Formula, Space group, Functional, Result
Cs4ScNp3S8, R-3m, r²SCAN+rVV10, electric field gradient (EFG) Vzz at scandium nuclei 0.46 ×10²¹ V/m²; Sc-site field-gradient asymmetry parameter 0.00; magnitude of CQ(Sc) 2.43 MHz; highest ν_NQR(Sc) 0.520 MHz
Sr2GaGe3, Cm, r2SCAN, electric field gradient (EFG) Vzz at gallium nuclei -0.92 ×10²¹ V/m²; Ga-site field-gradient asymmetry parameter 0.67; magnitude of CQ(Ga) 3.81 MHz; highest ν_NQR(Ga) 2.04 MHz
Ni2CuZn, Cm, r2SCAN, electric field gradient (EFG) Vzz at copper nuclei 1.35 ×10²¹ V/m²; Cu-site field-gradient asymmetry parameter 0.75; magnitude of CQ(Cu) 7.19 MHz; highest ν_NQR(Cu) 3.91 MHz; electric field gradient (EFG) Vzz at zinc nuclei 2.30 ×10²¹ V/m²; Zn-site field-gradient asymmetry parameter 0.73
Yb(OH)2Cl, P21/m, r²SCAN+rVV10, electric field gradient (EFG) Vzz at chlorine nuclei -4.98 ×10²¹ V/m²; Cl-site field-gradient asymmetry parameter 0.48; magnitude of CQ(Cl) 9.83 MHz; highest ν_NQR(Cl) 5.10 MHz
HoCuGe, P63/mmc, r2SCAN, electric field gradient (EFG) Vzz at copper nuclei 6.87 ×10²¹ V/m²; Cu-site field-gradient asymmetry parameter 0.00; magnitude of CQ(Cu) 36.5 MHz; highest ν_NQR(Cu) 18.3 MHz; electric field gradient (EFG) Vzz at germanium nuclei 0.60 ×10²¹ V/m²; Ge-site field-gradient asymmetry parameter 0.00
MgHgCd2S4, I-42m, r²SCAN+rVV10, electric field gradient (EFG) Vzz at magnesium nuclei -0.113 ×10²¹ V/m²; Mg-site field-gradient asymmetry parameter 0.00; magnitude of CQ(Mg) 0.543 MHz; highest ν_NQR(Mg) 0.163 MHz; electric field gradient (EFG) Vzz at cadmium nuclei -0.65 ×10²¹ V/m²; Cd-site field-gradient asymmetry parameter 0.00
Tl3In4GaI8, R-3m, r²SCAN+rVV10, electric field gradient (EFG) Vzz at thallium nuclei 0.93 ×10²¹ V/m²; Tl-site field-gradient asymmetry parameter 0.79; electric field gradient (EFG) Vzz at gallium nuclei -0.054 ×10²¹ V/m²; Ga-site field-gradient asymmetry parameter 0.00; magnitude of CQ(Ga) 0.222 MHz; highest ν_NQR(Ga) 0.111 MHz
La3Rh2Pd2Ge4, Immm, r2SCAN, electric field gradient (EFG) Vzz at rhodium nuclei 13.2 ×10²¹ V/m²; Rh-site field-gradient asymmetry parameter 0.23; electric field gradient (EFG) Vzz at palladium nuclei 3.68 ×10²¹ V/m²; Pd-site field-gradient asymmetry parameter 0.18; magnitude of CQ(Pd) 58.8 MHz; highest ν_NQR(Pd) 17.5 MHz